First-principles data

## ordered Hg0.2Cd0.8O (#87)
r2SCAN results
average Bader charge of Hg: 0.95 e
average Bader charge of Cd: 1.26 e
average Bader charge of O: -1.20 e

## La-Pd-Zn-Ga compound La2Pd3Zn4Ga (#115)
r2SCAN results
average Bader charge of La: 1.58 e
average Bader charge of Pd: -0.97 e
average Bader charge of Zn: 0.00 e
average Bader charge of Ga: -0.27 e

## HgBeS2 (mercury beryllium sulfide) (#122)
r2SCAN results
average Bader charge of Hg: 0.60 e
average Bader charge of Be: 1.68 e
average Bader charge of S: -1.14 e

## Zr-Ti-In compound Zr2Ti2In3 (#65)
r2SCAN results
average Bader charge of Zr: 0.78 e
average Bader charge of Ti: 0.65 e
average Bader charge of In: -0.96 e

## Pb2CoNpO8 (lead cobalt neptunium oxide) (#65)
r2SCAN+U results
average Bader charge of Pb: 2.18 e
average Bader charge of Co: 1.48 e
average Bader charge of Np: 2.87 e
average Bader charge of O: -1.09 e

## Ti-V-Cu-Al compound TiVCu4Al2 (#123)
r2SCAN results
average Bader charge of Ti: 1.34 e
average Bader charge of V: 0.94 e
average Bader charge of Cu: -1.23 e
average Bader charge of Al: 1.32 e

## Gd-V-Al compound GdV2Al20 (#227)
r2SCAN results
average Bader charge of Gd: 1.27 e
average Bader charge of V: -0.40 e
average Bader charge of Al: -0.02 e

## HgIr2S4 (mercury iridium sulfide) (#227)
r2SCAN results
average Bader charge of Hg: 0.54 e
average Bader charge of Ir: 0.61 e
average Bader charge of S: -0.44 e

## Ba-Cu-Ga compound BaCuGa3 (#63)
r2SCAN results
average Bader charge of Ba: 1.20 e
average Bader charge of Cu: -0.44 e
average Bader charge of Ga: -0.25 e

## BaRuSb2 (Cmcm)
r2SCAN+rVV10 results
average Bader charge of Ba: 1.26 e
average Bader charge of Ru: -0.62 e
average Bader charge of Sb: -0.32 e

## Sr6Sn2NS (#225)
r2SCAN+rVV10 results
average Bader charge of Sr: 1.35 e
average Bader charge of Sn: -2.24 e
average Bader charge of N: -2.03 e
average Bader charge of S: -1.59 e

## C4H3Cl2NS (#14)
r2SCAN+rVV10 results
average Bader charge of C: 0.26 e
average Bader charge of H: 0.12 e
average Bader charge of N: -1.26 e
average Bader charge of S: 0.33 e
average Bader charge of Cl: -0.24 e

## ScCo4Sn2Ge4 (I-42m)
r2SCAN results
average Bader charge of Sc: 1.60 e
average Bader charge of Co: -0.40 e
average Bader charge of Sn: 0.31 e
average Bader charge of Ge: -0.15 e

## Hf-Zr compound HfZr2 (#63)
r2SCAN results
average Bader charge of Hf: -0.40 e
average Bader charge of Zr: 0.20 e

## N2O3 (dinitrogen trioxide) (#19)
r2SCAN+rVV10 results
average Bader charge of N: 0.66 e
average Bader charge of O: -0.44 e

## NiSeCl (#59)
r2SCAN+rVV10 results
average Bader charge of Ni: 0.70 e
average Bader charge of Se: -0.22 e
average Bader charge of Cl: -0.48 e

## Ca-Mg-Sn compound CaMgSn6 (#123)
r2SCAN results
average Bader charge of Ca: 1.33 e
average Bader charge of Mg: 1.51 e
average Bader charge of Sn: -0.47 e

## Cr5Ge3C (#193)
r2SCAN results
average Bader charge of Cr: 0.83 e
average Bader charge of Ge: -0.91 e
average Bader charge of C: -1.42 e

## Mg-Ti-Zn compound MgTi3Zn4 (#47)
r2SCAN results
average Bader charge of Mg: 1.56 e
average Bader charge of Ti: 1.07 e
average Bader charge of Zn: -1.19 e

## CaCrO4 (calcium chromate) (#88)
r2SCAN results
average Bader charge of Ca: 1.68 e
average Bader charge of Cr: 2.22 e
average Bader charge of O: -0.97 e

## Rb3Ag2CrF9 (rubidium silver chromium fluoride) (#164)
r2SCAN+U results
average Bader charge of Rb: 0.91 e
average Bader charge of Ag: 1.03 e
average Bader charge of Cr: 2.03 e
average Bader charge of F: -0.76 e

## Tb-Mg-Ni compound TbMgNi (#63)
r2SCAN results
average Bader charge of Tb: 1.29 e
average Bader charge of Mg: 0.26 e
average Bader charge of Ni: -1.54 e

## Y-Ni compound Y5Ni3 (#193)
r2SCAN results
average Bader charge of Y: 1.25 e
average Bader charge of Ni: -2.01 e

## C13H8N3O7Re (P-1)
r2SCAN+rVV10 results
average Bader charge of Re: 1.59 e
average Bader charge of C: 0.69 e
average Bader charge of O: -1.22 e
average Bader charge of N: -1.34 e
average Bader charge of H: 0.25 e